{"formula": "Y3ScO6", "sg": "Pm", "xc": "r2SCAN meta-GGA", "magnetic moment [μB per atom]": 0.00}
{"formula": "NbMn3Al8", "sg": "Pmmm", "xc": "r2SCAN meta-GGA", "magnetic moment [μB per atom]": 0.00}
{"formula": "Sc5S6", "sg": "P-31c", "xc": "r2SCAN+rVV10", "magnetic moment [μB per atom]": 0.00}
{"formula": "Ca2Ru2O7", "sg": "Fd-3m", "xc": "r2SCAN meta-GGA", "magnetic moment [μB per atom]": 0.00}
{"formula": "HgBe4Se5", "sg": "Pna21", "xc": "r2SCAN+rVV10", "magnetic moment [μB per atom]": 0.00}
{"formula": "CdI2-type GeS2", "xc": "r2SCAN+rVV10", "magnetic moment [μB per atom]": 0.00}
{"formula": "BiNi2TiO6", "sg": "R3", "xc": "r2SCAN+U+rVV10", "remark": "the magnetic order is undecided", "magnetic moment [μB per atom]": 0.00}
{"formula": "Mg6Ti8N7", "sg": "P-3m1", "xc": "DFT (PBEsol)", "magnetic moment [μB per atom]": 0.00}
{"formula": "NaIn4SnSb3", "sg": "P-43m", "xc": "r2SCAN+rVV10", "magnetic moment [μB per atom]": 0.00}
{"formula": "Zr2NiN", "sg": "Cmcm", "xc": "r2SCAN meta-GGA", "magnetic moment [μB per atom]": 0.00}
{"formula": "HfTi2O5", "sg": "Cc", "xc": "r2SCAN+U", "magnetic moment [μB per atom]": 0.00}
{"formula": "Rh2SiSe5", "sg": "Pbam", "xc": "r2SCAN+rVV10", "magnetic moment [μB per atom]": 0.00}
{"formula": "Mn2C", "sg": "Pbcn", "xc": "r2SCAN meta-GGA", "magnetic moment [μB per atom]": 1.78}
{"formula": "Cs3FeI5", "sg": "I4/mcm", "xc": "r2SCAN+U+rVV10", "remark": "the magnetic order is undecided", "magnetic moment [μB per atom]": 0.44}
{"formula": "Zr3NbSe8", "sg": "R-3m", "xc": "r2SCAN+rVV10", "magnetic moment [μB per atom]": 0.00}
{"formula": "RePdP2", "sg": "Pmc21", "xc": "r2SCAN+rVV10", "magnetic moment [μB per atom]": 0.00}